Simulation summary

Sn on Ga's site near the interface of amorphous HfO2 on amorphous InGaZnO4, 6.2 Å into the amorphous InGaZnO4 from interface 1, at a site bonded to 4 O by HISS (remark: one site in one model; shallow levels aren't counted) => lowest-formation-energy charge state across the whole amorphous InGaZnO4 band gap 1 e
Ag/Ti(0001) (single adatom, 3% biaxial tensile strain) by PBEsol (remark: the same calculation in r2SCAN+rVV10 missed its lab check on metal adatoms) => energy change on adsorbing an isolated atom on the surface (negative if bound) -3.242 eV
ligand-transfer intermediate in the gas-phase reaction PtH(CH3)(CO)2 + SiH4 → PtH2(CO)2 + SiH3CH3, spin singlet, Pt-C retained and Pt-H formed, other reacting bonds absent by ωB97X-D3(BJ) => Si–C distance (bond formed in the reaction) 3.07 angstrom, Si–C Mayer BO (bond made in the reaction) 0.06
polar o-HfO2 with 6.25% of the cations replaced by Sc and 1.56% of the O sites left vacant as compensation, -1% biaxially strained (001) film, disorder represented by a single Hf30Sc2O63 SQS, concerted polarization flip along the tetragonal pathway by PBEsol (remark: not checked against measurements) => ferroelectric switching barrier 63.3 meV per formula unit, energy of the switched state referenced to the as-built state, dopants staying on the same sites 5.6 meV per formula unit, Ps along c (ΔP/2) 53.5 μC/cm2
amorphous indium gallium zinc oxide with an atomic ratio of In:Ga:Zn = 3:1:1, In atom (with a share of the trapped electrons; neighbours O at 2.11, 2.16, 2.16 and 2.20 Å; nearest metal Zn at 2.58 Å; 2.67 Å from the defect) at interstitial H (charge -1; as a hydroxyl; nearest metals Ga at 2.5 Å, In at 2.6 Å, In at 2.7 Å, Zn at 2.8 Å and In at 2.8 Å) by LAK ΔSCF on r2SCAN geometries (remark: not checked against measurements; a learned potential made the glass; it may ionize in a larger cell; metals trap two of the electrons, and in HSE06 such forms are almost never as stable as charge +1; without the cell's charged background, about 0.2 eV higher per unit of positive charge) => indium 3d core-level binding energy minus its mean value in the film without defects -0.75 eV
MeOH adsorbed on chlorinated α-Al2O3(0001), with 5.1 terminal Cl and 5.1 bridging OH per nm², non-dissociative adsorption, θ = 0.73 nm⁻² by r2SCAN+rVV10 => shortest interfacial O-Al bond, adsorbate O to substrate Al 2.12 angstrom, shortest O-H···O hydrogen bond length, from surface H to acceptor O 1.58 angstrom, largest adsorption-induced change in C-O bond length 0.050 angstrom, largest adsorption-induced change in O-H bond length 0.016 angstrom, largest adsorption-induced change in C-H bond length -0.010 angstrom
HF-induced Si–Si bond scission in the silicon model cluster Si(SiH3)(OH)2–SiH3 in the aqueous phase, microsolvated by 4 extra waters, 1 mol/L etchant, associative route, not the most favorable path found by ωB97M-V/C-PCM//B3LYP-D4 (remark: this method missed its lab check) => maximum Gibbs energy rise from the reactants or any minimum to a later transition state at 25 °C 81.0 kJ/mol
the transition state of the gas-phase protolysis InClI2 + HI → InI3 + HCl, singlet path by ωB97X-D3(BJ) => r_H–Cl (forming bond) 1.74 angstrom, Mayer bond index for the forming H-Cl bond 0.29
single hydrogen atom at an oxygen vacancy site in amorphous Al-Sn-Zn oxide, cation ratio Al:Sn:Zn = 1:2:4, average over sites by r2SCAN + transition-state theory (remark: a learned potential made the glass; not checked against measurements) => log₁₀ Γ (Γ in s⁻¹), minimum-barrier hop from metal-bonded H to hydroxyl, charge +1, T = 100 °C -1.5, log₁₀ Γ (Γ in s⁻¹), minimum-barrier hop from metal-bonded H to hydroxyl, charge +1, T = 250 °C 2.7, log₁₀ Γ (Γ in s⁻¹), minimum-barrier hop from metal-bonded H to hydroxyl, charge +1, T = 400 °C 5.2
GaSb:Sn (F-43m, N_Sn = 5.5×10²⁰ cm⁻³, 3.12% of Ga sites), host at its undoped r2SCAN+rVV10 lattice constants, with regularly spaced neutral dopants by r²SCAN (remark: the same calculation in HSE06 missed its lab check) => spin–orbit coupling (SOC) correction to the optical mass for rigid-band filling of the pure host to the same electron density 1 %
outward diffusion of F at the Si-terminated hexagonal MoSi2(10-11) surface, the most weakly bound atom of an adsorbed layer of 5.6 F atoms/nm² (4 per cell), with the others left on the surface, from its most stable site up to 2.15 Å deep to that on the surface by r2SCAN+rVV10 on rescaled rev-vdW-DF2 geometries (remark: not checked against measurements; metastable, as a structure with a displaced host atom lies lower; the saddle leads to a state with another adatom moved; not the effective barrier, as the route passes a lower minimum that would trap the atom) => energy of the saddle point relative to the starting site, without zero-point energy 0.24 eV
ordered Hf0.5Zr0.5O2 in Pc, aluminum-tantalum pair (AlHf–TaHf), polar orthorhombic phase, Hf and Zr in alternate (001) planes, charge -1, spin 1/2, about C1 symmetry, nucleus: O with 1 Ta at 2.04 Å, 1 Zr at 2.12 Å and 1 Hf at 2.16 Å, 2.04 Å from the atom with the most spin by DD-PBE0 on HSE06 geometries => isotropic hyperfine interaction with the oxygen-17 nucleus 3.98 MHz, axial component of the ¹⁷O hyperfine tensor, (A∥ − A_iso)/2 -3.54 MHz, ¹⁷O quadrupolar coupling constant CQ 2.51 MHz, spin-up minus spin-down electron count in the atom's Voronoi cell 0.042 electrons
isolated slab with 6 metal-atom layers built from bulk P21/c ZrO2 in the (-111) orientation, with 2 H2O taken up on each face, doped with 1 Ti for Zr per 44 Å² cell, dopants in the second cation layer by PBEsol on r2SCAN+rVV10 geometries (remark: the same calculation in r2SCAN+rVV10 missed its lab check) => segregation energy relative to the slab center (negative = favorable) -0.010 eV per Ti
RhSi in Pnma, atomic site-swapping disorder, chemical long-range order 0.50 on a scale from 0 for random to 1 for ordered by PBEsol (remark: the lattice partly rebuilt itself on relaxing; a cell changed shape, which a film might not allow; not fully relaxed) => DOS at EF 0.38 states/(eV atom), energy per atom relative to the perfect crystal 0.278 eV atom⁻¹
SiO2/Si0.5Ge0.5(001) strained to Si, interstitial H (charge -1; 3.3 Å into the Si0.5Ge0.5 from the interface; nearest its centre are H at 0.0 Å, Si at 1.7 Å and Si at 2.3 Å) in a stack by PBEsol on HSE06 geometries (remark: atoms' shifts narrowly missed their lab check; one small model of the interface; the alloy is an ordered stand-in) => defect-induced Si 2p BE shift in the initial-state approximation (one atom, 2.7 Å from the defect center) -0.53 eV, defect-induced Ge 2p BE shift in the initial-state approximation (one atom, 2.8 Å from the defect center) -0.31 eV, defect-induced Si 2p BE shift in the initial-state approximation (one atom, 2.8 Å from the defect center) -0.29 eV, defect-induced Si 2p BE shift in the initial-state approximation (one atom, 3.1 Å from the defect center) -0.25 eV, defect-induced O 1s BE shift in the initial-state approximation (one atom, 3.4 Å from the defect center) -0.85 eV, defect-induced O 1s BE shift in the initial-state approximation (one atom, 3.6 Å from the defect center) -0.42 eV
reaction Ru(CH3)Cp(CO)2* → Ru(CH3)(CO)2* + (Cp)* on Ru(0001) by harmonic transition-state theory on optB88-vdW//rev-vdW-DF2 (remark: the same calculation in rev-vdW-DF2 missed its lab check on barriers; a ligand is bound by another atom than usual; it probably has a faster way to split; DFT didn't follow the whole path) => log10(k_rev/s⁻¹) at 300 °C, per site at unit coverages -2.0
amorphous ZrO2 between TiN(001) electrodes with 5.2 more O per nm², added O atom (bonded to 5 Ti at 2.00 to 2.31 Å; in the electrode's outer plane) at O on N's site (in the electrode's outer plane) in a stack by r2SCAN ΔSCF (remark: atoms' shifts narrowly missed their lab check; one small model of the interface; the oxide's binding energies are probably too high) => O 1s BE (vs. EF, calibrated to one measured line) 530.44 eV
Pd2Si in P-62m, Na on Si's site, the lowest of the inequivalent sites by PBEsol on r2SCAN geometries (remark: not checked against measurements) => defect formation energy of dissolved Na, chemical potentials fixed by bulk Na and bulk Si 2.42 eV
the aqueous cleavage of the Si-Si bond of SiF3-SiF3 (a cluster model of silicon) by HF2⁻, 3 further explicit waters, etchant at 1 mol/L, associative path by ωB97M-V/SMD//B3LYP-D4 (remark: this method missed its lab check; the change with temperature is unreliable) => maximum Gibbs energy rise from the reactants or any minimum to a later transition state at 80 °C 34.9 kJ/mol, decadic logarithm of the Eyring–Polanyi rate per bond in s⁻¹ at 80 °C with etchant at 1 mol dm⁻³ 7.7
atomic Cl adsorbed on Si-terminated Mo3Si(110) precovered with 5.9 Si per nm², periodic surface cell of 1.35 square nanometres by optB88-vdW//rev-vdW-DF2 (remark: the same calculation in rev-vdW-DF2 missed its lab check on clean surfaces) => binding energy to the surface (negative if bound) -3.00 eV, change in E_ads with respect to the pristine surface (positive = less strongly bound) 0.31 eV
a-InZnO (In:Zn = 1:2), Zn atom (bonded to 4 O; 2.45 Å from the defect) at interstitial H (charge -1; as a hydroxyl; nearest metals Zn at 2.2 Å, Zn at 2.5 Å, Zn at 2.6 Å, In at 2.8 Å and In at 2.9 Å) by r²SCAN (remark: not checked against measurements; a learned potential made the glass; it may ionize in a larger cell; metals trap two of the electrons, and in HSE06 such forms are almost never as stable as charge +1; without the cell's charged background, about 0.2 eV higher per unit of positive charge; with the core hole its sign may differ) => initial-state contribution to the Zn 1s binding energy shift from the average over Zn atoms in the defect-free film 0.13 eV, ΔEB(Zn 1s, initial state) with respect to the same site in the defect-free cell 0.04 eV
metal-insulator-metal stack (amorphous SiO2, TaN(001) electrodes, O excess of 4.0 atoms/nm²), N atom (bonded to 6 Ta at 2.19 to 2.32 Å; 3.2 Å from the defect's centre; 2.2 Å into the electrode from the electrode's outer plane) at an N vacancy (4.4 Å into the electrode from the electrode's outer plane) in a stack by PBEsol ΔSCF on r2SCAN geometries (remark: atoms' shifts narrowly missed their lab check; one small model of the interface) => N 1s BE (vs. EF, calibrated to one measured line) 398.23 eV, N 1s core-level shift relative to the mean binding energy inside the defect-free electrode -0.09 eV, nitrogen 1s chemical shift excluding final-state screening, referred to the average photoemission line inside the electrode when the defect is not present -0.14 eV, core-hole relaxation part of the N 1s chemical shift with respect to the average line inside the electrode in the pristine structure 0.05 eV
Si dangling bond with two Si and one O back bonds near the Si(001)/HfO2 interface, 0.4 Å into the Si from interface 1, the upper (001) face of Si against HfO2, total charge 0, reaction: Si• + HCl → Si-Cl + H by HISS (remark: one path at one site in one model; the released atom ends up bonded, not free; an end point may not be fully relaxed; the path dips below its start; the path dips below its end; the products have a lower arrangement; not checked against measurements) => energy difference between final and initial states, E_f − Ei -0.79 eV
Na substituted at the Ta position in non-crystalline Ta50Si20N30, average over sites by RPBE on r2SCAN geometries (remark: not checked against measurements; a learned potential made the glass; only 2 sites gave a value; sites were chosen for an easy hop of the host's atom) => solute–vacancy binding energy for an adjacent Ta vacancy (positive = attraction) 0.38 eV
the reaction OC(O)CC(O)O* → CC(O)O* + CO2* on Pt(111) by optB88-vdW//rev-vdW-DF2 (remark: not checked against measurements) => reaction energy with each species adsorbed separately -0.88 eV
a-GaZnO (Ga:Zn = 1:5), Zn atom (bonded to 4 O; 3.43 Å from the defect) at interstitial H (charge +1; as a hydroxyl; nearest metals Zn at 2.4 Å, Ga at 2.5 Å, Zn at 2.6 Å, Ga at 2.6 Å and Zn at 2.8 Å) by LAK on r2SCAN geometries (remark: such values missed their lab check; a learned potential made the glass) => ⁶⁷Zn NMR quadrupolar coupling parameter C_Q -25.0 MHz
zinc-blende AlP in F-43m, interstitial Ag, with the pure elements as reservoirs by rev-vdW-DF2 with HSE06 band edges (remark: a lower state may be missing; not checked against measurements) => E_form (EF at midgap) 1.96 eV, q minimizing the formation energy E_f(q) at EF = Eg/2 above the VBM 1 e
orthorhombic (Pca2_1) ZrO2(001) ferroelectric capacitor with W(110) electrodes at zero bias, 8 cation planes thick, bcc W strained to fit the film, abrupt single-domain model, polarization counted from cubic fluorite, with 1/2 O added and 1/2 H added for each outermost cation at its top interface, at the top electrode by r2SCAN+rVV10 (remark: this method missed its lab check; includes any change in the interface's bonding) => ferroelectric modulation of the electron barrier height (polarisation away from minus towards the electrode) 0.12 eV, eff. screening length 0.009 angstrom
elementary step RuCl4(ads) + Al(ads) → RuCl3(ads) + AlCl(ads) on Al-terminated RuAl(100) at a precoverage of 14.9 Al nm⁻², periodic surface cell of 1.07 square nanometres by rev-vdW-DF2 (remark: this method missed its lab check on clean surfaces' barriers; an adsorbed state may be short-lived; the layer is metastable; the barrier may be too low, as DFT didn't follow the whole path; only an estimate, as no saddle converged; further bonds break past the saddle) => barrier height from the separately adsorbed reactants 0.72 eV
N on O's site with added H near the interface of amorphous SiO2 on amorphous InGaZnO4, 1.1 Å into the amorphous InGaZnO4 from interface 2 by HISS (remark: one site in one model; the passivant doesn't stay bonded at the defect; includes a wider rearrangement of the stack; an unsure charge correction; the same calculation in HSE06 missed its lab check) => (+6/0) charge transition level above the VBM of amorphous InGaZnO4 1.96 eV
Al(N(CH3)2)(CH3O) on Al-terminated D0_23 ZrAl3(110) by rev-vdW-DF2 (remark: this method missed its lab check) => E_form (ref. Al(s), CH4(g), NH3(g), H2O(g), H2(g)) 0.08 eV
Mg-doped GaAlAs2 (P-4m2, 3.12% of Ga sites substituted, 3.4×10²⁰ cm⁻³), neutral dopants arranged periodically in an ordered alloy, fixed undoped r2SCAN cell, without spin-orbit interaction by r²SCAN (remark: not checked against measurements) => hole–dopant coupling strength (RMS matrix element × cell volume, Δk = 0.48 Å⁻¹, 0.17 eV from the VBM) 36 eV Å³